{"compound": "monoclinic GeO₂", "space_group": "C2", "measured": "GeO2 (phase not stated): static permittivity = 7.44 (in the basal plane, 298 K, infrared)", "method": "DFT (r2SCAN)", "static relative permittivity": 4.9}
{"compound": "Ag2CdSnTe4", "space_group": "I-42m", "method": "DFT (PBEsol)", "bulk modulus K [GPa]": 45}
{"compound": "monoclinic Pb₃Sn₃Se₂Te₄", "space_group": "C2/m", "system": "-1.5% biaxial strain in the (010) plane", "method": "DFT (PBEsol)", "E_strain [meV/atom]": 3.761, "⟨σ_∥⟩ (tension positive) [GPa]": -1.379}
{"compound": "trigonal Sr₃S₂Te", "space_group": "P-3m1", "method": "DFT (PBEsol)", "second-order elastic constant C13 [GPa]": 31.83, "second-order elastic constant C33 [GPa]": 75.08, "second-order elastic constant C44 [GPa]": 38.18, "ν_H": 0.237, "longitudinal acoustic velocity (polycrystalline average) [km s⁻¹]": 4.477, "transverse elastic wave velocity in the polycrystal [km s⁻¹]": 2.628}
{"compound": "In3GaAs3Sb", "space_group": "Pmm2", "system": "on the lattice of In3GaP3Sb", "method": "DFT (r2SCAN)", "remark": "without LO-TO splitting", "highest-frequency Γ mode without LO–TO splitting [cm^-1]": 266}
{"compound": "rhombohedral Sc₂GeSe", "space_group": "R-3m", "system": "+1.12% shear strain between [0001] and [1-100]", "method": "DFT (LDA)", "computed energy band gap [eV]": 0.00}
{"compound": "tetragonal MgGeP₂", "space_group": "I-42d", "method": "DFT (r2SCAN)", "formation enthalpy [eV/atom]": -0.40}
{"compound": "orthorhombic CrP₄", "space_group": "Immm", "method": "RPA@PBEsol", "remark": "doubtful: it includes the strain energy of another functional's geometry", "formation enthalpy [eV/atom]": 0.16}
{"compound": "orthorhombic VWCN", "space_group": "Amm2", "method": "DFT (PBEsol)", "Debye temperature (elastic) [K]": 759.5}
{"compound": "rhombohedral MgTiN₂", "space_group": "R-3m", "system": "at 4.5 GPa", "method": "revTPSS", "computed E_g^dir [eV]": 1.487}
{"compound": "tetragonal SrLa₂Te₂F₄", "space_group": "I4/mmm", "method": "optPBE-vdW", "hole conductivity effective mass (directional harmonic mean) [m_e]": 0.490, "isotropic shear modulus μ (Hill approximation) [GPa]": 35.73, "modulus of elasticity (Hill average) [GPa]": 90.80, "second-order elastic constant C11 [GPa]": 114.0, "second-order elastic constant C12 [GPa]": 47.68}
{"compound": "monoclinic Mg₂Zn₂SnPbO₈", "space_group": "C2/m", "method": "DFT (LDA)", "remark": "doubtful", "hole conductivity effective mass (directional harmonic mean) [m_e]": 0.855}